First-principles data

r2SCAN shifted to the HSE06 gap predicts that Sr2Ta2O7 [C2/m] has a direct absorption onset at α = 1 μm⁻¹ of 6.35 eV, a theoretical onset–gap separation (E_onset − E_gap) of 0.22 eV, a direct absorption onset at α = 10 μm⁻¹ of 6.40 eV, an α_dir(589 nm) of 0.00 per μm and an ideal PCE at 0.5 μm absorber thickness (direct transitions only) of 0.0 %.